Calculated properties

Y3IrPtIn3 intermetallic [P-6] / DFT-r2SCAN / absorption of a small sphere in water (400 to 700 nm) 19 μm²/μm³ / absorption of a small sphere in water (700 to 1350 nm) 4.9 μm²/μm³
titanium niobium vanadium boride Ti2Nb2VB6 [Cmmm] / DFT-r2SCAN / absorption of a small sphere in water (400 to 700 nm) 13 μm²/μm³ / absorption of a small sphere in water (700 to 1350 nm) 4.2 μm²/μm³
AcAlIO6 [P312] / DFT-r2SCAN / absorption of a small sphere in water (400 to 700 nm) 0.22 μm²/μm³ / absorption of a small sphere in water (700 to 1350 nm) 0.03 μm²/μm³
Sc3CSeF [P2_1/m] / DFT-r2SCAN / absorption of a small sphere in water (400 to 700 nm) 12 μm²/μm³ / absorption of a small sphere in water (700 to 1350 nm) 10 μm²/μm³
HfPd14In intermetallic [P4/mmm] / DFT-r2SCAN / absorption of a small sphere in water (400 to 700 nm) 16 μm²/μm³ / absorption of a small sphere in water (700 to 1350 nm) 4.2 μm²/μm³
Au6Al2Ge [C2/m] / DFT-r2SCAN / absorption of a small sphere in water (400 to 700 nm) 15 μm²/μm³ / absorption of a small sphere in water (700 to 1350 nm) 2.9 μm²/μm³
NbW3Be8 [P3m1] / DFT-r2SCAN / absorption of a small sphere in water (400 to 700 nm) 11 μm²/μm³ / absorption of a small sphere in water (700 to 1350 nm) 3.7 μm²/μm³
Nb12Ge3As [Pmmm] / DFT-r2SCAN / absorption of a small sphere in water (400 to 700 nm) 11 μm²/μm³ / absorption of a small sphere in water (700 to 1350 nm) 3.7 μm²/μm³